1. O8 Sn7 Zn1 [Pmm2], -0.5% (001) biaxial strain: r²SCAN+D3(BJ) longest distance from O to its first shell of neighbours 2.241 Å, strain normal to the (001) plane 0.247 %
2. ZrWO5 [Pm], -4.5% biaxial strain in the (100) plane: DFT-PBEsol longest distance from O to its first shell of neighbours 2.223 Å, strain normal to the (100) plane 2.866 %
3. O5 Ta2 [C2/m], +1.6% [010] uniaxial strain: DFT-PBEsol longest distance from O to its first shell of neighbours 2.074 Å, mean transverse strain -1.695 %
4. Mg2 O3 Zn1 [Immm], +1% (010) biaxial strain: DFT-PBE longest distance from O to its first shell of neighbours 2.194 Å, strain normal to the (010) plane -0.824 %
5. GeSiO4 [Cmmm], +2% biaxial strain in the (001) plane: DFT-PBEsol longest distance from O to its first shell of neighbours 1.977 Å, strain normal to the (001) plane -1.064 %
6. O7 Ta1 Y3 [Cmcm], at 8 gigapascals: DFT-PBEsol longest distance from O to its first shell of neighbours 2.309 Å, change in volume -4.167 %
7. Nb1 O5 Ta1 [Pmn2₁]: DFT-PBE longest distance from O to its first shell of neighbours 2.250 Å
8. ordered Hf₀.₂₅Zr₀.₇₅O₂ [Amm2], -3% (001) biaxial strain: DFT-PBEsol longest distance from O to its first shell of neighbours 2.634 Å, strain normal to the (001) plane 1.549 %